bare TiN(100) slab, dicarbonyl(cyclopentadienyl)(ethyl)ruthenium adsorbed on a full inhibitor layer of acetic acid (bound by AcOH → C2H3O2* + ½ H2; 5.6 per nm²), 1.78 nm² surface unit cell / r²SCAN+rVV10 (remark: not checked against measurements) / non-dissociative adsorption energy (negative if bound): -0.47 eV
m-HfO2(-111) with surface hydroxyls present as bridging OH (2.3 nm⁻²) and terminal OH (2.3 nm⁻²), HfCl4 adsorbed on a full inhibitor layer of butanethiol (bound by BuSH + OH* → C4H9S* + H2O; 3.8 per nm²), 1.31 nm² surface unit cell / rev-vdW-DF2//r²SCAN+rVV10 (remark: not checked against measurements; it binds more strongly between the inhibitors) / non-dissociative adsorption energy (negative if bound): -0.82 eV
bare Cu(111), H2O adsorbed on a full inhibitor layer of (dimethylamino)dimethyl(octyl)silane (bound by SiMe2(nOct)(NMe2) → SiC12H28N* + ½ H2; 1.3 per nm²), 1.48 nm² cell / rev-vdW-DF2//r²SCAN+rVV10 (remark: r2SCAN+rVV10 missed its lab check on layers' densities and losses) / non-dissociative adsorption energy (negative if bound): -0.29 eV
bare W(110), H2 adsorbed on a full inhibitor layer of trimethylamine (bound by NMe3 → C3H8N* + ½ H2; 3.4 per nm²), 1.48 nm² cell / rev-vdW-DF2//r²SCAN+rVV10 (remark: r2SCAN+rVV10 missed its lab check on layers' densities and losses) / non-dissociative adsorption energy (negative if bound): -0.05 eV
methylated amorphous SiO2 (a model of SiOCH), with 2.8 Si-CH3 and 1.4 OH per nm², hydridodimethylaluminium adsorbed on a full inhibitor layer of (dimethylamino)trimethylsilane (bound by SiMe3(NMe2) + H* → SiC3H9* + C2H7N; 0.7 per nm²), 1.45 nm² cell / rev-vdW-DF2//r²SCAN+rVV10 (remark: not checked against measurements; one patch of a glass that a learned potential made; the slab may have a lower form) / non-dissociative adsorption energy (negative if bound): -0.77 eV
Ru(0001) surface with a full monolayer of hydrogen adsorbed at fcc sites, tricarbonyl(trimethylenemethane)ruthenium adsorbed, 1.01 nm² surface unit cell / optB88-vdW//r²SCAN+rVV10 (remark: not checked against measurements) / non-dissociative adsorption energy (negative if bound): -0.57 eV